Calculated properties

Task: estimate the r2SCAN meta-GGA result for MnPt<sub>3</sub>O<sub>8</sub> in R-3m, rhombohedral (temperature: 300).
Answer: proportion of heat-carrying phonon scattering due to four-phonon interactions in an r2SCAN BTE calculation at 300 K 3.4 % and thermal-conductivity-weighted median phonon mean free path at 300 K from r2SCAN BTE calculations 225.6 nm

Task: estimate the r2SCAN meta-GGA result for Ca2Mn3O8 in R-3m (temperature: 300).
Answer: proportion of heat-carrying phonon scattering due to four-phonon interactions in an r2SCAN BTE calculation at 300 K 2.2 % and thermal-conductivity-weighted median phonon mean free path at 300 K from r2SCAN BTE calculations 49.8 nm